Calculated properties

Pb2ZrTiO6 (space group Pmm2) was studied in rev-vdW-DF2 (remark: doubtful), where its electron effective mass m* equals 1.06 m₀.
Within MACE-MPA-0 (machine-learned potential), a two-dimensional crystal of ScSbSeTe2 (remark: without LO-TO splitting) is found to have a highest Γ-point phonon frequency of 224 cm^-1.
Within GFN1-xTB (tight binding), B2NP (space group P3m1) (+1% uniaxial strain along [1-100], other dimensions held) is found to have an E_strain of 1.180 meV atom⁻¹ and a longitudinal stress in uniaxial tension (+) or compression (−) of 4.128 GPa.
Within PBE+D3(BJ), GaTaCl8 (space group P2) (same cell size and shape as InTaCl8) is found to have a ⟨d_NN⟩ of 2.258 Å.
TiN was studied in SCAN (remark: without LO-TO splitting), where its highest Γ-point phonon frequency equals 550 cm^-1.
RuPt2Ni (space group P4/mmm) (-2.4% uniaxial deformation along [110]) was studied in DFT-PBEsol, where its a-axis length equals 3.733 Å, its c lattice constant equals 3.834 Å, its ρ equals 17.10 g/cm^3, its ⟨d_NN⟩ equals 2.605 Å, its shortest center-to-vertex distance in the Pt coordination polyhedron equals 2.605 Å and its largest Pt–ligand distance in the first coordination shell equals 2.675 Å.
Within HSE03, Bi4O3S3 (space group C2) is found to have a calculated band-gap energy of 1.14 eV.
Within DFT-HSE06, a two-dimensional crystal of SnGeS4 (same cell size and shape as SnGeSe4) is found to have a VBM depth below vacuum of 7.49 eV.